Calculated properties

Sn₂HfZrO₆ (P4/mmm, No. 123) / DFT (PBEsol) / frequency of the lowest Γ-point optical mode (negative values denote imaginary frequencies) -182.8 cm^-1 / direction-averaged optical dielectric constant 7.759 / zero-frequency electronic refractive index (directional average) 2.785